{"formula": "Cl at the [001] Σ13 (510) symmetric tilt grain boundary in fcc Cu", "case": "A = 0.98 nm² per solute", "xc": "r²SCAN", "remark": "not checked against measurements", "free-surface segregation energy from a substitutional site in bulk Cu (negative if bound) (solute left where the cleavage finds it) [eV]": -4.12}